Compound  System  Method  Remark  Result
amorphous indium gallium oxide with an atomic In:Ga ratio of 1:2  O atom (bonded to 1 In and 2 Ga; 3.33 Å from the defect) at an O vacancy holding one H (charge +1; as H on metal; the missing O was bonded to 1 In and 2 Ga; nearest metals Ga at 1.9 Å, In at 2.3 Å, Ga at 2.5 Å, Ga at 2.8 Å and Ga at 3.5 Å)  DFT-r2SCAN  such values missed their lab check; a learned potential made the glass; the sign means little, as η is near 1  oxygen-17 quadrupolar coupling C_Q 2.04 MHz; asymmetry parameter η of the electric field gradient tensor 1
non-crystalline In–Ga–Zn oxide with [In]:[Ga]:[Zn] = 1:3:2  O atom (of a hydroxyl; neighbours Zn at 1.91 Å (which has 4 O), Zn at 2.01 Å (4 O), Zn at 2.09 Å (5 O); H at 0.993 Å; 0.99 Å from the defect) at interstitial H (charge +1; as a hydroxyl; nearest metals Ga at 2.3 Å, Zn at 2.4 Å, Zn at 2.4 Å, Ga at 2.7 Å and Zn at 2.7 Å)  DFT-r2SCAN  such values missed their lab check; a learned potential made the glass; the sign means little, as η is near 1  oxygen-17 quadrupolar coupling C_Q 3.96 MHz; asymmetry parameter η of the electric field gradient tensor 0.99
amorphous indium gallium oxide with an atomic In:Ga ratio of 2:1  O atom (bonded to 3 In at 2.05 to 2.09 Å), defect-free, quenched sample 3  r²SCAN with semicore states  such values missed their lab check; a learned potential made the glass  oxygen-17 quadrupolar coupling C_Q 5.54 MHz
non-crystalline In–Ga–Zn oxide with [In]:[Ga]:[Zn] = 1:3:6  O atom (bonded to 2 In and 2 Zn; 2.85 Å from the defect) at an O vacancy (charge 0; the missing O was bonded to 3 In and 1 Zn; nearest metals In at 2.0 Å, Zn at 2.4 Å, In at 2.5 Å, In at 2.5 Å and In at 3.0 Å)  HSE06 on r²SCAN geometries  such values missed their lab check; a learned potential made the glass; it may ionize in a larger cell  oxygen-17 quadrupolar coupling C_Q 2.71 MHz
amorphous In-Ga-Zn oxide (In:Ga:Zn = 2:1:1)  O atom (bonded to 1 In, 1 Ga and 1 Zn; 2.83 Å from the defect) at an O vacancy holding one H (charge -1; as H on metal; the missing O was bonded to 1 In, 1 Ga and 1 Zn; nearest metals Zn at 1.5 Å, Ga at 1.8 Å, In at 2.0 Å, Ga at 2.7 Å and Zn at 3.5 Å)  DFT-r2SCAN  such values missed their lab check; a learned potential made the glass; the structure isn't a minimum in HSE06; it may ionize in a larger cell; metals trap two of the electrons, and in HSE06 such forms are almost never as stable as charge +1  oxygen-17 quadrupolar coupling C_Q 4.28 MHz; asymmetry parameter η of the electric field gradient tensor 0.15
non-crystalline In–Ga–Zn oxide with [In]:[Ga]:[Zn] = 3:2:1  O atom (bonded to 1 In, 2 Ga and 1 Zn at 1.84 to 2.62 Å), defect-free, quenched sample 3  r²SCAN with semicore states  such values missed their lab check; a learned potential made the glass; the sign means little, as η is near 1  oxygen-17 quadrupolar coupling C_Q 2.76 MHz
amorphous gallium zinc oxide with an atomic Ga:Zn ratio of 2:1  O atom (bonded to 2 Ga and 1 Zn at 1.84 to 2.07 Å) (the higher in coupling of 2 such), defect-free, quenched sample 5  r²SCAN with semicore states  such values missed their lab check; a learned potential made the glass  oxygen-17 quadrupolar coupling C_Q 5.47 MHz
non-crystalline In–Ga–Zn oxide with [In]:[Ga]:[Zn] = 1:4:1  O atom (bonded to 2 Ga and 2 Zn; 3.01 Å from the defect) at an O vacancy (charge +2; the missing O was bonded to 1 In, 1 Ga and 1 Zn; nearest metals Ga at 2.0 Å, Zn at 2.3 Å, In at 2.8 Å, Ga at 3.1 Å and Zn at 3.1 Å)  LAK on r²SCAN geometries  such values missed their lab check; a learned potential made the glass; includes a lasting rearrangement of the glass  oxygen-17 quadrupolar coupling C_Q 4.20 MHz
amorphous In-Ga-Zn oxide (In:Ga:Zn = 5:1:6)  O atom (bonded to 1 In and 2 Ga; 3.66 Å from the defect) at interstitial H (charge +1; as a hydroxyl; nearest metals Zn at 2.4 Å, Zn at 2.4 Å, In at 2.6 Å, Ga at 2.7 Å and In at 2.9 Å)  DFT-r2SCAN  such values missed their lab check; a learned potential made the glass  oxygen-17 quadrupolar coupling C_Q 5.50 MHz; asymmetry parameter η of the electric field gradient tensor 0.26
amorphous indium zinc oxide with an atomic In:Zn ratio of 1:5  O atom (bonded to 5 Zn; to 4 Zn without the defect; 3.53 Å from the defect) at an O vacancy with one H 4.0 Å away (charge -1; as H on metal; the missing O was bonded to 4 Zn; the metals nearest to the vacant site are In at 1.9 Å, Zn at 2.0 Å, Zn at 2.0 Å, Zn at 2.0 Å and In at 3.2 Å)  HSE06 on r²SCAN geometries  such values missed their lab check; a learned potential made the glass; it may ionize in a larger cell; metals trap two of the electrons, and in HSE06 such forms are almost never as stable as charge +1  oxygen-17 quadrupolar coupling C_Q -2.77 MHz
amorphous In-Ga oxide (In:Ga = 3:1)  O atom (bonded to 1 In and 2 Ga at 1.84 to 2.15 Å), defect-free, quenched sample 5  r²SCAN with semicore states  such values missed their lab check; a learned potential made the glass  oxygen-17 quadrupolar coupling C_Q 4.91 MHz
amorphous indium gallium oxide with an atomic In:Ga ratio of 1:5  O atom (bonded to 3 Ga; 2.79 Å from the defect) at an O vacancy (charge +2; the missing O was bonded to 4 Ga; nearest metals Ga at 2.2 Å, Ga at 2.3 Å, Ga at 3.1 Å, Ga at 3.1 Å and Ga at 3.1 Å)  LAK on r²SCAN geometries  such values missed their lab check; a learned potential made the glass; includes a lasting rearrangement of the glass  oxygen-17 quadrupolar coupling C_Q 6.28 MHz
non-crystalline In–Ga–Zn oxide with [In]:[Ga]:[Zn] = 2:3:1  O atom (bonded to 1 In, 1 Ga and 1 Zn; to 1 In and 2 Ga without the defect; 1.98 Å from the defect) at an O vacancy (charge +2; the missing O was bonded to 1 In, 2 Ga and 1 Zn; nearest metals Zn at 2.2 Å, Ga at 2.3 Å, Ga at 2.3 Å, In at 2.5 Å and Ga at 3.3 Å)  HSE06 on r²SCAN geometries  such values missed their lab check; a learned potential made the glass; includes a lasting rearrangement of the glass  oxygen-17 quadrupolar coupling C_Q 5.20 MHz
amorphous indium zinc oxide with an atomic In:Zn ratio of 2:1  O atom (bonded to 4 In at 2.12 to 2.38 Å), defect-free, quenched sample 4  r²SCAN with semicore states  such values missed their lab check; a learned potential made the glass  oxygen-17 quadrupolar coupling C_Q -1.82 MHz
amorphous In2O3  O atom (bonded to 4 In; 2.78 Å from the defect) at interstitial H (charge +1; as a hydroxyl; nearest metals In at 2.4 Å, In at 2.7 Å, In at 2.7 Å, In at 2.8 Å and In at 2.8 Å)  LAK on r²SCAN geometries  such values missed their lab check; a learned potential made the glass  oxygen-17 quadrupolar coupling C_Q 3.37 MHz
amorphous In-Ga-Zn oxide (In:Ga:Zn = 3:1:1)  O atom (bonded to 4 In; to 3 In without the defect; 2.96 Å from the defect) at an O vacancy (charge 0; the missing O was bonded to 2 In and 2 Zn; nearest metals In at 1.6 Å, In at 1.8 Å, Zn at 2.3 Å, Zn at 2.5 Å and Zn at 3.2 Å)  DFT-r2SCAN  such values missed their lab check; a learned potential made the glass; includes a lasting rearrangement of the glass  oxygen-17 quadrupolar coupling C_Q 3.82 MHz; asymmetry parameter η of the electric field gradient tensor 0.71